DFT results

Formula	Symmetry	System	Method	Remark	Result
Cs2F6NaZn	Fm-3m	at p = 8 GPa	GGA-PBEsol	-	min. optical phonon freq. at Γ (imag. as negative) 88.00 cm⁻¹
Au2BaGa2	I4/mmm	+1.5% uniaxial strain parallel to [001]	PET-OMat-S (machine-learned potential)	-	average volume per atom 24.2 Å^3/atom
AgCuGa2Te3S	Cm	+1.5% biaxial strain in the (001) plane	r²SCAN+SOC	-	strain energy E_s 2.278 meV atom⁻¹; ⟨σ_∥⟩ (tension positive) 0.905 GPa
AlO2SSb	P4mm	-	DFT-LDA	doubtful: the cell is unstable against strain in DFT	bulk modulus B 120 GPa
AlBCo	P4/nmm	-	PET-OMat-S (machine-learned potential)	-	average volume per atom 10.3 Å^3/atom
AlC2Ta	P4/mmm	-	GGA-PBEsol	-	c13 139.7 GPa; c33 480.8 GPa; c44 164.3 GPa; Poisson's ratio ν_H in the Hill approximation 0.231; speed of sound (longitudinal, polycrystalline) 7.403 km s⁻¹; polycrystalline shear wave velocity 4.378 km s⁻¹
BiCuMg	C2/m	-	r2SCAN meta-GGA	-	average volume per atom 24.2 Å^3/atom
PPbSr	P4/nmm	at p = 3 GPa	HSE06 hybrid DFT	-	electronic density of states near the Fermi level (within about 0.2 eV) 0.219 states/eV per atom